Simulation summary

Task: estimate the r²SCAN shifted to the HSE06 gap result for LiAgV2O4F4 (P2/c).
Answer: long-wavelength refractive index 2.16, ε∞ 4.66, real part of the complex refractive index at 589 nm 2.30, birefringence Δn at long wavelengths 0.165, birefringence at a wavelength of 589 nm 0.226 and νd 9.0

Task: estimate the r²SCAN shifted to the HSE06 gap result for Li3TaO4 (I4/mmm).
Answer: long-wavelength refractive index 1.99, ε∞ 3.97, real part of the complex refractive index at 589 nm 2.04, birefringence Δn at long wavelengths 0.178, birefringence at a wavelength of 589 nm 0.191 and νd 33

Q: What does r²SCAN+rVV10 shifted to the HSE06 gap give for RbPuSnSe3 (P21/m, No. 11)?
A: The long-wavelength refractive index is 2.52, the ε∞ is 6.36, the real part of the complex refractive index at 589 nm is 2.78, the birefringence Δn at long wavelengths is 0.442, the birefringence at a wavelength of 589 nm is 0.742 and the direct-transition absorption onset at α = 1 × 10⁴ cm⁻¹ is 1.81 eV.

Q: What does r²SCAN+rVV10 shifted to the HSE06 gap give for C3H10Br3NSn (P21, No. 4)?
A: The long-wavelength refractive index is 1.91, the ε∞ is 3.65, the real part of the complex refractive index at 589 nm is 2.00, the birefringence Δn at long wavelengths is 0.049, the birefringence at a wavelength of 589 nm is 0.071 and the νd is 12.

Task: estimate the r²SCAN shifted to the HSE06 gap result for ordered Sr0.5Ca0.5MoO4 (I-4m2, No. 119).
Answer: long-wavelength refractive index 1.90, ε∞ 3.60, real part of the complex refractive index at 589 nm 1.94, birefringence Δn at long wavelengths 0.104, birefringence at a wavelength of 589 nm 0.112 and νd 33

Q: What does r²SCAN+rVV10 shifted to the HSE06 gap give for Cs2Na2TiTe4 (C222, No. 21)?
A: The long-wavelength refractive index is 2.20, the ε∞ is 4.83, the real part of the complex refractive index at 589 nm is 2.53, the birefringence Δn at long wavelengths is 0.099, the birefringence at a wavelength of 589 nm is 0.166 and the direct-transition absorption onset at α = 1 × 10⁴ cm⁻¹ is 2.29 eV.

Q: What does r²SCAN+rVV10 shifted to the HSE06 gap give for Cs2AgPdBr5 (P4/mmm, No. 123)?
A: The long-wavelength refractive index is 2.13, the ε∞ is 4.56, the real part of the complex refractive index at 589 nm is 2.49, the birefringence Δn at long wavelengths is 0.362, the birefringence at a wavelength of 589 nm is 0.704 and the direct-transition absorption onset at α = 1 × 10⁴ cm⁻¹ is 2.24 eV.

Q: What does r²SCAN shifted to the HSE06 gap give for ZnCrO4 (C2/m)?
A: The long-wavelength refractive index is 2.22, the ε∞ is 4.91, the real part of the complex refractive index at 589 nm is 2.33, the birefringence Δn at long wavelengths is 0.041, the birefringence at a wavelength of 589 nm is 0.036 and the νd is 14.

Q: What does r²SCAN shifted to the HSE06 gap give for Cs2NaIrF6 (Fm-3m)?
A: The long-wavelength refractive index is 1.59, the ε∞ is 2.52, the real part of the complex refractive index at 589 nm is 1.60, the νd is 76, the direct-transition absorption onset at α = 1 × 10⁴ cm⁻¹ is 4.88 eV and the calculated energy difference ΔE (absorption onset minus band gap) is 0.42 eV.

Task: estimate the r²SCAN+U shifted to the HSE06 gap result for Mn4SnO8 (C2/m, No. 12).
Answer: long-wavelength refractive index 2.08, ε∞ 4.32, real part of the complex refractive index at 589 nm 2.17, birefringence Δn at long wavelengths 0.278, birefringence at a wavelength of 589 nm 0.333 and νd 14

Task: estimate the r²SCAN shifted to the HSE06 gap with spin–orbit coupling result for KHg(CN)2I (Cmcm, No. 63).
Answer: long-wavelength refractive index 1.90, ε∞ 3.62, real part of the complex refractive index at 589 nm 1.98, birefringence Δn at long wavelengths 0.044, birefringence at a wavelength of 589 nm 0.073 and νd 14

Task: estimate the r²SCAN+U+rVV10 shifted to the HSE06 gap result for Rb2MoOCl5 (I4mm, No. 107).
Answer: long-wavelength refractive index 1.86, ε∞ 3.47, real part of the complex refractive index at 589 nm 1.93, birefringence Δn at long wavelengths 0.036, birefringence at a wavelength of 589 nm 0.044 and νd 15

Task: estimate the r²SCAN+rVV10 shifted to the HSE06 gap result for C8H10FeN4O6S2 (P-1, No. 2).
Answer: long-wavelength refractive index 1.80, ε∞ 3.25, real part of the complex refractive index at 589 nm 1.84, birefringence Δn at long wavelengths 0.400, birefringence at a wavelength of 589 nm 0.438 and νd 30

Task: estimate the r²SCAN+rVV10 shifted to the HSE06 gap result for C24H26CuO4 (P-1).
Answer: long-wavelength refractive index 1.73, ε∞ 2.99, real part of the complex refractive index at 589 nm 1.76, birefringence Δn at long wavelengths 0.171, birefringence at a wavelength of 589 nm 0.189 and νd 28

Q: What does r²SCAN+rVV10 shifted to the HSE06 gap give for TlRhO2 (P21/m, No. 11)?
A: The long-wavelength refractive index is 3.18, the ε∞ is 10.1, the real part of the complex refractive index at 589 nm is 3.83, the birefringence Δn at long wavelengths is 0.481, the birefringence at a wavelength of 589 nm is 0.850 and the direct-transition absorption onset at α = 1 × 10⁴ cm⁻¹ is 1.41 eV.

Task: estimate the r²SCAN+U shifted to the HSE06 gap result for SrAcVO4 (I4mm, No. 107).
Answer: long-wavelength refractive index 2.05, ε∞ 4.22, real part of the complex refractive index at 589 nm 2.10, birefringence Δn at long wavelengths 0.048, birefringence at a wavelength of 589 nm 0.060 and direct-transition absorption onset at α = 1 × 10⁴ cm⁻¹ 3.72 eV

Task: estimate the r²SCAN+rVV10 shifted to the HSE06 gap result for Sr2SiSe4 (P21/m, No. 11).
Answer: long-wavelength refractive index 2.31, ε∞ 5.34, real part of the complex refractive index at 589 nm 2.42, birefringence Δn at long wavelengths 0.040, birefringence at a wavelength of 589 nm 0.040 and νd 16

Q: What does r²SCAN+rVV10 shifted to the HSE06 gap give for C16H22STi (P-1)?
A: The long-wavelength refractive index is 1.81, the ε∞ is 3.29, the real part of the complex refractive index at 589 nm is 1.87, the birefringence Δn at long wavelengths is 0.162, the birefringence at a wavelength of 589 nm is 0.204 and the νd is 17.

Q: What does r²SCAN+U shifted to the HSE06 gap give for ErMn2O5 (Pbam)?
A: The long-wavelength refractive index is 2.26, the ε∞ is 5.11, the real part of the complex refractive index at 589 nm is 2.36, the birefringence Δn at long wavelengths is 0.173, the birefringence at a wavelength of 589 nm is 0.187 and the νd is 17.

Q: What does r²SCAN+rVV10 shifted to the HSE06 gap give for monoclinic europium(II) iodide?
A: The long-wavelength refractive index is 1.97, the ε∞ is 3.87, the real part of the complex refractive index at 589 nm is 2.02, the birefringence Δn at long wavelengths is 0.027, the birefringence at a wavelength of 589 nm is 0.029 and the νd is 23.

Task: estimate the r²SCAN shifted to the HSE06 gap result for Cu17Mg7O24 (Pmm2, No. 25).
Answer: long-wavelength refractive index 2.36, ε∞ 5.58, real part of the complex refractive index at 589 nm 2.53, birefringence Δn at long wavelengths 0.744, birefringence at a wavelength of 589 nm 0.956 and νd 9.7

Q: What does r²SCAN shifted to the HSE06 gap give for TlPu(AsO4)2 (C2/m, No. 12)?
A: The long-wavelength refractive index is 1.98, the ε∞ is 3.93, the real part of the complex refractive index at 589 nm is 2.16, the birefringence Δn at long wavelengths is 0.096, the birefringence at a wavelength of 589 nm is 0.269 and the direct-transition absorption onset at α = 1 × 10⁴ cm⁻¹ is 2.04 eV.

In the lab, KNO2 (R-3m) shows a refractive index of 1.466 (at 589 nm, in the basal plane).
Task: estimate the r²SCAN shifted to the HSE06 gap result for KNO2 (Cm).
Answer: long-wavelength refractive index 1.48, ε∞ 2.20, real part of the complex refractive index at 589 nm 1.50, birefringence Δn at long wavelengths 0.313, birefringence at a wavelength of 589 nm 0.337 and νd 42

Q: What does r²SCAN shifted to the HSE06 gap give for SnTa3(PO4)6 (R3, No. 146)?
A: The long-wavelength refractive index is 2.13, the ε∞ is 4.56, the real part of the complex refractive index at 589 nm is 1.57, the birefringence Δn at long wavelengths is 0.311, the birefringence at a wavelength of 589 nm is 0.251 and the direct-transition absorption onset at α = 1 × 10⁴ cm⁻¹ is 0.87 eV.

Task: estimate the r²SCAN shifted to the HSE06 gap result for radium carbonate (RaCO3) (Pnma, No. 62).
Answer: long-wavelength refractive index 1.65, ε∞ 2.72, real part of the complex refractive index at 589 nm 1.66, birefringence Δn at long wavelengths 0.133, birefringence at a wavelength of 589 nm 0.140 and νd 66

Q: What does r²SCAN+rVV10 shifted to the HSE06 gap give for Cs2PdH2 (I4/mmm)?
A: The long-wavelength refractive index is 2.19, the ε∞ is 4.81, the real part of the complex refractive index at 589 nm is 2.84, the birefringence Δn at long wavelengths is 0.258, the birefringence at a wavelength of 589 nm is 0.993 and the direct-transition absorption onset at α = 1 × 10⁴ cm⁻¹ is 2.11 eV.

Q: What does r²SCAN+rVV10 shifted to the HSE06 gap give for AgGeTe3 (Cc)?
A: The long-wavelength refractive index is 3.60, the ε∞ is 13.0, the real part of the complex refractive index at 589 nm is 4.19, the birefringence Δn at long wavelengths is 0.591, the birefringence at a wavelength of 589 nm is 0.385 and the direct-transition absorption onset at α = 1 × 10⁴ cm⁻¹ is 1.40 eV.

Q: What does r²SCAN+U shifted to the HSE06 gap give for La2CuMnO6 (C2/m, No. 12)?
A: The long-wavelength refractive index is 2.32, the ε∞ is 5.39, the real part of the complex refractive index at 589 nm is 2.42, the birefringence Δn at long wavelengths is 0.079, the birefringence at a wavelength of 589 nm is 0.090 and the νd is 16.

Q: What does r²SCAN shifted to the HSE06 gap give for PtS2 (Fd-3m)?
A: The long-wavelength refractive index is 3.24, the ε∞ is 10.5, the real part of the complex refractive index at 589 nm is 4.00, the direct-transition absorption onset at α = 1 × 10⁴ cm⁻¹ is 2.20 eV, the calculated energy difference ΔE (absorption onset minus band gap) is 0.09 eV and the direct-transition absorption onset at α = 10 × 10⁴ cm⁻¹ is 2.45 eV.

Q: What does r²SCAN shifted to the HSE06 gap give for RbAcW2O8 (C2/m, No. 12)?
A: The long-wavelength refractive index is 1.98, the ε∞ is 3.93, the real part of the complex refractive index at 589 nm is 2.02, the birefringence Δn at long wavelengths is 0.020, the birefringence at a wavelength of 589 nm is 0.023 and the νd is 33.

Task: estimate the r²SCAN+U shifted to the HSE06 gap result for Mn2Sc2O7 (Fd-3m, No. 227).
Answer: long-wavelength refractive index 2.46, ε∞ 6.07, real part of the complex refractive index at 589 nm 2.61, νd 12, direct-transition absorption onset at α = 1 × 10⁴ cm⁻¹ 2.95 eV and calculated energy difference ΔE (absorption onset minus band gap) 0.06 eV

Task: estimate the r²SCAN+U shifted to the HSE06 gap result for NiCoCrO4 (P41).
Answer: long-wavelength refractive index 2.26, ε∞ 5.12, real part of the complex refractive index at 589 nm 2.36, birefringence Δn at long wavelengths 0.014, birefringence at a wavelength of 589 nm 0.017 and νd 16